Computed values

Calculations on rhombohedral Ta₂W₃ (R3̄m) with EAM (force field) yield a volume of 17 Å^3/atom.
With BEEF-vdW, we obtain for RaPtCl6 (R-3m) a volume of 29 Å^3/atom.